{"compound": "bimolecular gas-phase exchange MoOCl₄ + AlH(CH₃)₂ → MoH(O)Cl₃ + Al(CH₃)₂Cl", "method": "transition-state theory with Eckart tunneling on r²SCAN-D4//ωB97X-D3(BJ)", "remark": "not checked against measurements; in ωB97M-V at 300 °C it's limited by collisions, so only an upper bound; a lower saddle may exist; overstated, as the saddle lies below the reactants", "log10 of the rate constant in cm³ molecule⁻¹ s⁻¹ (100 °C, high-pressure limit)": -9.5, "log10 of the rate constant in cm³ molecule⁻¹ s⁻¹ (200 °C, high-pressure limit)": -9.4, "log10 of the rate constant in cm³ molecule⁻¹ s⁻¹ (300 °C, high-pressure limit)": -9.4, "log10 of the rate constant in cm³ molecule⁻¹ s⁻¹ (400 °C, high-pressure limit)": -9.4}
{"compound": "antiparallel bilayer of boron phosphide on MoS2 in AbA Ac stacking", "system": "stacking sequence read from the bottom up, capital letters denote anions, lattice-matched by strain", "method": "rev-vdW-DF2", "remark": "not checked against measurements; sensitive to the choice of valence shells", "energy relative to AbA Ba stacking [meV per unit cell]": 25.35, "interlayer spacing between the facing atomic planes [Å]": 3.643}
{"compound": "alpha-quartz silicon(IV) oxide", "space_group": "P3₂21", "system": "complex of a hydrogen interstitial defect and a carbon atom occupying a silicon lattice site (Hᵢ–C_{Si}), charge +1, C1 symmetry, atom: the defect's H, with 1 O as neighbours", "method": "r2SCAN", "single-atom (Einstein) wavenumber (stiffest axis, with all other atoms held) [cm-1]": 3578, "single-atom (Einstein) wavenumber (middle axis, with all other atoms held) [cm-1]": 967, "single-atom (Einstein) wavenumber (softest axis, with all other atoms held) [cm-1]": 445}
{"compound": "zinc-blende SiGe", "space_group": "F-43m", "system": "vacancy of Si, an ordered alloy, charge -3, spin 1/2, about C2v symmetry, nucleus: Si with 4 Ge at 2.40 to 2.44 Å, 4.47 Å from the atom with the most spin, mean of 4 alike", "method": "DD-PBE0 on HSE06 geometries", "remark": "rough, as it's sensitive to the k-mesh; the isotropic part lacks core polarization", "isotropic ²⁹Si hyperfine coupling a [MHz]": -6.33, "axial ²⁹Si hyperfine coupling b (A∥ = a + 2b) [MHz]": -1.64}
{"compound": "adsorbate-free Rh (111) facet", "system": "N atom (bonded to 2 C and Ta, and to Rh of the surface; one of 3 alike) of intact adsorbed Ta(NMe2)5, at a coverage of 1.01/nm²", "method": "RPBE ΔSCF on r²SCAN+rVV10 geometries", "remark": "not checked against measurements; at best metastable, as a reacted form is lower", "core-level N 1s binding-energy shift (relative to N bonded to 2 C and Ta in gaseous Ta(NMe2)5, 1.45, 1.45 and 2.04 Å from its heavy neighbours, after adding the adsorbate-free surface's work function) [eV]": 0.60}
{"compound": "a-InGaZnO₄ at a low density of 4.75 g/cm³", "system": "O atom (bonded to 1 In, 1 Ga and 1 Zn at 1.84 to 2.12 Å), pristine structure from quench run 5", "method": "r2SCAN", "remark": "such values missed their lab check; a learned potential made the glass", "quadrupole coupling C_Q of ¹⁷O [MHz]": 3.56, "field-gradient asymmetry η": 0.30}
{"compound": "ZrN (zirconium(III) nitride)", "space_group": "Fm3̄m", "system": "lithium diffusing by the vacancy mechanism, Zr-substitutional, in a pair with V_Zr, rich limits at Δμi = 0 or zero vacancy formation energy, whichever is reached first, without other compounds", "method": "RPBE on r²SCAN geometries", "remark": "the same calculation in r2SCAN missed its lab check; diffusion in real samples may be far faster", "activation energy of diffusion with equilibrium vacancies (Zr-rich) [eV]": 5.12, "activation energy of diffusion with equilibrium vacancies (N-rich) [eV]": 3.15}
{"compound": "Au (gold)", "space_group": "Fm3̄m", "system": "isolated [100] wire in vacuum, 0.47 nm in diameter,, 4 atoms per period", "method": "RPBE on rescaled r²SCAN geometries", "remark": "not checked against measurements", "excess energy over the bulk crystal (0 K) [eV/atom]": 0.903, "excess energy per nominal surface area (0 K) [J/m²]": 0.93}
{"compound": "an O vacancy in amorphous In-Ga-Zn oxide (In:Ga:Zn = 3:1:1)", "system": "168-atom sample no. 8", "method": "HISS", "remark": "a learned potential made the glass; not checked against measurements", "long-range migration barrier from the deepest site (charge +2) [eV]": 1.81}
{"compound": "4H-SiC", "space_group": "P63mc", "system": "interstitial O, net spin 1 μB at charge -1 and 0 μB at charge -2, in a metastable form at charge -1", "method": "DD-r²SCAN", "remark": "one charge is never the lowest (negative U)", "mass-weighted displacement ΔQ between the charge states (-1/-2) [amu^½ Å]": 1.46, "largest displacement of an atom between the charge states (-1/-2) [Å]": 0.22}
{"compound": "oxidative addition IrH(PF₃)₃(g) + H₂(g) → IrH₃(PF₃)₃(g)", "method": "PW6B95-D3(BJ)//ωB97X-D3(BJ)", "remark": "the same calculation in ωB97M-V missed its lab check on transition metals' reaction enthalpies", "reaction enthalpy at 298 K [kJ/mol]": -104.2}
{"compound": "aniline adsorbed on bare anatase TiO2(101)", "system": "coverage 0.86 per nm², intact", "method": "r²SCAN+rVV10", "shortest bond from adsorbate N to surface Ti [Å]": 2.34, "largest change in C-N bond length on adsorption [Å]": 0.042, "largest change in N-H bond length on adsorption [Å]": 0.012, "largest change in C-C bond length on adsorption [Å]": -0.010}
{"compound": "oxygen vacancy near the a-Al₂O₃/β-Ga₂O₃(2̄01) interface", "system": "a-Al₂O₃ side, 2.6 Å from interface 2, site with 3 Al nearest neighbors", "method": "HSE06", "remark": "one site in one model; includes a wider rearrangement of the stack; not converged with the cell's size; a lower structure may be missing; this method missed its lab check", "effective correlation energy U (charge +1) [eV]": -0.96}
{"compound": "amorphous In-Zn oxide (In:Zn = 1:3)", "system": "Zn atom (bonded to 5 O; 2.63 Å from the defect) at interstitial H (charge -1; as H on metal; nearest metals Zn at 1.6 Å, Zn at 1.8 Å, In at 2.2 Å, Zn at 2.6 Å and Zn at 3.4 Å)", "method": "LAK on r²SCAN geometries", "remark": "such values missed their lab check; a learned potential made the glass; usually not the lowest form at this charge; includes a lasting rearrangement of the glass", "quadrupole coupling C_Q of ⁶⁷Zn [MHz]": 19.4}
{"compound": "[Cu(H₂O)₄]⁺(aq) + C₂H₂N₃⁻(aq) ⇌ [Cu(C₂H₃N₃)(OH)](aq) + 3 H₂O", "system": "ligand, in any protonation state: 1,2,4-triazole", "method": "r²SCAN-D4/SMD//B3LYP-D4 with no outer waters", "remark": "the same calculation in ωB97M-V/SMD missed its lab check; the method's mean absolute error on like measurements is 8.8 log units", "log10 of the binding constant at 25 °C": 15.9}
{"compound": "amorphous InGaO_x (In/Ga = 3/1)", "system": "O atom (bonded to 4 In; 2.37 Å from the defect) at an O vacancy holding two H (charge +2; as one H on metal and a hydroxyl; the missing O was bonded to 2 In and 2 Ga; nearest metals Ga at 2.0 Å, In at 2.2 Å, Ga at 2.2 Å, In at 2.7 Å and Ga at 3.4 Å)", "method": "r2SCAN", "remark": "not checked against measurements; a learned potential made the glass; without the cell's charged background, about 0.2 eV higher per unit of positive charge; with the core hole its sign may differ", "initial-state O 1s binding-energy shift (relative to its element's mean in the defect-free film) [eV]": 0.09, "initial-state O 1s binding-energy shift (relative to the same atom without the defect) [eV]": 0.15}